Calculations on AlSi₂C₂N (space group #36) with r2SCAN meta-GGA yield a calculated band gap of 3.17 eV.

Calculations on AuInMoS₄ (space group #14) with r2SCAN+rVV10 yield a calculated band gap of 1.66 eV.

With r2SCAN+rVV10, we obtain for CuAlSnF₇ (space group #129) a calculated band gap of 0.83 eV.

With r2SCANh, we obtain for Fr₃(TeO₃)I (space group #143) a calculated band gap of 4.62 eV.

Calculations on VMoAlGe₃ (space group #5) with r2SCAN meta-GGA yield a calculated band gap of 0.00 eV.

With r2SCAN+rVV10, we obtain for Ir₂WO₇ (space group #7) a calculated band gap of 0.00 eV.

Calculations on Sc6Ge (space group P21) with r2SCAN meta-GGA yield a calculated band gap of 0.00 eV.

With r2SCAN+rVV10, we obtain for Zn₂InCrS₅ (space group #156) a calculated band gap of 0.32 eV.

Calculations on CaFeCoAl₂ (space group #119) with r2SCAN meta-GGA yield a calculated band gap of 0.00 eV.

Calculations on HfZr₂N₄ (space group #122) with r2SCAN meta-GGA yield a calculated band gap of 1.08 eV.

With r2SCAN+U, we obtain for CrV2O6 (space group P21) a calculated band gap of 0.77 eV.

With r2SCAN meta-GGA, we obtain for Ni₄Pd₇Zn (space group #123) a calculated band gap of 0.00 eV.

Calculations on Ba3Zn2O5 (space group Ccce) with r2SCAN meta-GGA yield a calculated band gap of 2.27 eV.

Calculations on Na3(ClO4)(O2) (space group P-42m) with HSE06 hybrid DFT yield a calculated band gap of 3.11 eV.

With r2SCAN+U+rVV10, we obtain for CrTiF₈ (space group #2) a calculated band gap of 1.47 eV.

With HSE06 hybrid DFT, we obtain for double perovskite Sr₂AlSbO₆ a calculated band gap of 4.23 eV.

With r2SCAN+rVV10, we obtain for Ca₂PbSnTeSe₃ (space group #47) a calculated band gap of 0.00 eV.

Calculations on TaMn₂B₄ (space group #71) with r2SCAN meta-GGA yield a calculated band gap of 0.00 eV.

Calculations on Cu₃Be₂O₅ (space group #47) with r2SCAN+U yield a calculated band gap of 0.97 eV.

With r2SCAN+rVV10, we obtain for FeIn₂SiSe₆ (space group #193) a calculated band gap of 0.36 eV.

Calculations on Na₅HfP₃ (space group #14) with HSE06 hybrid DFT yield a calculated band gap of 1.77 eV.

With DFT (PBEsol), we obtain for Ca₆GaGeN₂ (space group #225) a calculated band gap of 0.00 eV.

With r2SCAN meta-GGA, we obtain for Ti₄Cu₂O (space group #227) a calculated band gap of 0.00 eV.

Calculations on AlVO(BO₃) (space group #62) with r2SCAN+U yield a calculated band gap of 2.52 eV.

Calculations on Tl₂TeO₆ (space group #13) with HSE06 hybrid DFT yield a calculated band gap of 1.14 eV.

Calculations on KGa₂SbSe₂ (space group #115) with HSE06 hybrid DFT yield a calculated band gap of 0.81 eV.

Calculations on MgAl₂Se₄ (space group #166) with DD-RSH-CAM with spin-orbit coupling yield a calculated band gap of 2.55 eV.

Calculations on La2CuMnO6 (space group P-1) with HSE06 hybrid DFT yield a calculated band gap of 2.50 eV.

Calculations on orthorhombic sodium manganese dioxide with r2SCAN+U yield a calculated band gap of 2.03 eV.

Calculations on Y₂Ti₂Si₃ (space group #11) with r2SCAN meta-GGA yield a calculated band gap of 0.00 eV.

With HSE06 hybrid DFT, we obtain for LiMoAsS (space group #160) a calculated band gap of 1.44 eV.

With HSEsol, we obtain for K2NaSbCl6 (space group P21/c) a calculated band gap of 4.14 eV.